[PBEsol on r2SCAN geometries] hexagonal Ti2AlN [P63/mmc], Mg_Ti center (remark: not checked against measurements): dissolution energy of Mg with elemental bulk Mg and Ti as reference states = 2.06 eV
[RPBE on r2SCAN geometries] hexagonal NbSi2 [P6222], Ru_Nb center, chemical-potential range limited by precipitation of the pure elements or by vacancies forming spontaneously, without other compounds as competing phases (remark: not checked against measurements): solution energy of Ru under Nb-rich conditions, relative to bulk Ru = 0.76 eV, solution energy of Ru under Si-rich conditions, relative to bulk Ru = -0.82 eV
[RPBE on rescaled r2SCAN geometries] Au [Fm-3m], C trapped at a vacancy, C next to 5 Au, including the vacancy's formation, C taken from diamond (remark: not checked against measurements): heat of solution without zero-point correction = 4.18 eV
[PBEsol on r2SCAN geometries] tetragonal Ru2Al3 [I4/mmm], Mg_Al center, energetically preferred site among the inequivalent ones (remark: not checked against measurements): dissolution energy of Mg with elemental bulk Mg and Al as reference states = 1.40 eV
[PBEsol on r2SCAN geometries] cubic CoSi2 [Fm-3m], K_Si center (remark: not checked against measurements): dissolution energy of K with elemental bulk K and Si as reference states = 6.04 eV
[r2SCAN on r2SCAN+rVV10 geometries] non-crystalline SiO2 of normal mass density from a bond-switching simulation, one Xe atom, guest in the most stable position of one cell, its centre 3.67 Å from the nearest atom of the empty glass, nearest guest–host pair Xe–O at 3.69 Å (remark: not checked against measurements; the glass is a bond-switching model): E_sol (vs. free gas, < 0 if bound) = -0.12 eV
[optB86b-vdW on r2SCAN geometries] cubic AuAl2 [Fm-3m], Ta_Al center (remark: not checked against measurements): dissolution energy of Ta with elemental bulk Ta and Al as reference states = 2.03 eV
[RPBE on r2SCAN geometries] cubic RhAl [Pm-3m], Sb_Rh center (remark: not checked against measurements; may not be converged with the cell's size): dissolution energy of Sb with elemental bulk Sb and Rh as reference states = 5.11 eV
[RPBE on rescaled r2SCAN geometries] hexagonal V2AlC [P63/mmc], N bound to the Al vacancy, N with 2 Al and 2 V neighbors, including Al vacancy formation, chemical potentials from gaseous N2 for N and the pure element for Al (remark: not checked against measurements): heat of solution without zero-point correction = 2.22 eV, ZPE-corrected solution energy (ZPE from r2SCAN) = 2.23 eV
[optB86b-vdW on r2SCAN geometries] orthorhombic TiSi [Pnma], Y_Ti center (remark: not checked against measurements): dissolution energy of Y with elemental bulk Y and Ti as reference states = 1.00 eV
[PBEsol on r2SCAN geometries] hexagonal TaN [P-6m2], In_N center, chemical-potential range limited by precipitation of the pure elements or by vacancies forming spontaneously, without other compounds as competing phases (remark: not checked against measurements; may not be converged with the cell's size): solution energy of In under Ta-rich conditions, relative to bulk In = 10.77 eV, solution energy of In under N-rich conditions, relative to bulk In = 13.44 eV
[r2SCAN meta-GGA] orthorhombic TiSi2 [Cmcm], Au_Si center, energetically preferred site among the inequivalent ones (remark: not checked against measurements): dissolution energy of Au with elemental bulk Au and Si as reference states = 0.21 eV